When HfO₂ (P4₂/nmc) (-1.6% equibiaxial strain in (001)) is calculated with PBEsol, the lowest optical phonon at the zone centre (negative if imaginary) is 112.0 cm⁻¹ and the mean electronic relative permittivity is 5.128. Measurements on unstrained HfO2 (phase not stated) find an electronic permittivity of 4 (refractive index squared).
When In₆S₃Se₂Te (Cm) (ε_[100] = -2.4%, uniaxial) is calculated with LDA (remark: doubtful: it includes the strain energy of another functional's geometry), the energy relative to the unstrained cell is -0.505 meV/atom.
When BGaP₂ (P3m1) (under biaxial strain of +2% in the (0001) plane, other dimensions fixed) is calculated with LDA (remark: without LO-TO splitting), the highest zone-center phonon is 708 cm⁻¹.
We ran r2SCAN on BrHg₂I (I4mm) and found that its hole mass (harmonic mean over directions) is 1.004 m_e.
We ran PBE on AgCu4As3S4 (Pm) (-0.75% biaxial strain in the (001) plane) and found that its density of states within about 0.4 eV of the Fermi level is 0.324 states/eV per atom, its energy relative to the unstrained cell is 0.644 meV/atom and its mean in-plane stress, positive in tension is -0.660 GPa.
We ran LDA on ZrTi2Nb2N5 (Imm2) (remark: doubtful: it includes the strain energy of another functional's geometry) and found that its formation energy is -1.84 eV per atom.
When orthorhombic Ca₂Si (under +1.8% shear between [100] and [010]) is calculated with r2SCAN, the lowest optical phonon at the zone centre (negative if imaginary) is 93.17 cm⁻¹.
When cubic BaMoO₃ is calculated with PBEsol, the lattice constant a is 4.016 Å, the density is 7.213 g/cm³, the mean distance to the nearest neighbour is 2.174 Å, the shortest distance from O to its first shell of neighbours is 2.008 Å and the longest distance from O to its first shell of neighbours is 2.008 Å. When it is measured, a = 4.04 Å (perovskite type) and the density is 7.079 g/cm³ (perovskite type, X-ray cell volume).
When CrO₂S₂V (Cmmm) is calculated with LAK, the density of states within about 0.2 eV of the Fermi level is 0.230 states/eV per atom, the spin polarisation near the Fermi level is 69.55 % and the largest spin moment on one atom is 2.708 μB.
When CuZr (Pm-3m) is calculated with PBE, the formation energy is -0.13 eV per atom.
When Mg2InVO6 (Cc) is calculated with r2SCAN (remark: doubtful), the electron effective mass is 4.59 electron masses.
We ran SevenNet-l3i5 (machine-learned potential) on O₆PbSrTi₂ (Pmm2) (ε_[010] = +1.2%, uniaxial) and found that its energy relative to the unstrained cell is 0.717 meV/atom and its uniaxial stress, positive in tension is 1.377 GPa.